DFT results

With DFT (r2SCAN), we obtain for PtBi2 (Pbca) (r2SCAN-relaxed structure, a < b < c) (remark: without dispersion, so weakly bound layers or chains may lie too far apart) a Fermi velocity averaged over the Fermi surface of 5.45 ×10⁵ m/s. With hybrid DFT (HSE06), we obtain for NbVP (Pnma) (DFT-r2SCAN optimised structure, b_0 < a_0 < c_0) a Fermi velocity averaged over the Fermi surface of 5.24 ×10⁵ m/s. Calculations on SrIn3 (P63/mmc) (structure optimized with r2SCAN) with LAK yield a Fermi velocity averaged over the Fermi surface of 7.62 ×10⁵ m/s. With LAK, we obtain for HfAu3 (Pmmn) (r²SCAN geometry, a < c < b setting) a Fermi velocity averaged over the Fermi surface of 6.64 ×10⁵ m/s. With LAK, we obtain for CaRhIn4 (Pmma) (r2SCAN-optimized geometry with lattice parameters b < c < a) a Fermi velocity averaged over the Fermi surface of 8.26 ×10⁵ m/s. With r²SCAN+SOC, we obtain for Ca2Pd2Ag (Immm) (r2SCAN-relaxed structure, a < b < c) a Fermi velocity averaged over the Fermi surface of 8.07 ×10⁵ m/s. With hybrid DFT (HSE06), we obtain for Sr3Sn5 (Cmcm) (DFT-r2SCAN optimised structure, b_0 < a_0 < c_0) a Fermi velocity averaged over the Fermi surface of 5.48 ×10⁵ m/s. With LAK, we obtain for CrB-type HfPt (r²SCAN geometry, a < c < b setting) (remark: the lattice has imaginary phonons at 295 K in one or more functionals) a Fermi velocity averaged over the Fermi surface of 5.72 ×10⁵ m/s.